gaseous BeO, name: beryllium monoxide by ωB97X-D3(BJ) => net Hirshfeld charge on the Be atom 0.60 e, net Hirshfeld charge on the O atom -0.60 e
gaseous BeH2, name: beryllium dihydride by ωB97X-D3(BJ) => net Hirshfeld charge on the Be atom 0.34 e, Hirshfeld charge per H atom -0.17 e
gaseous BeCl2, name: beryllium dichloride by ωB97X-D3(BJ) => net Hirshfeld charge on the Be atom 0.38 e, Hirshfeld charge per Cl atom -0.19 e